Simulation summary

Task: estimate the HSE06 at r2SCAN's lattice result for C on Si's site next to C on Si's site in beta-Si3N4 (P63/m) (charge -2, Cs symmetry) (remark: further local modes may be missing).
Answer: mean C–N distance over 3 neighbors of the other C of the defect pair in a 84-site cell with one k-point 1.470 Å and mean C–N distance (one C of the defect pair to 3 N neighbours, 84-site cell, 1 k-point) 1.471 Å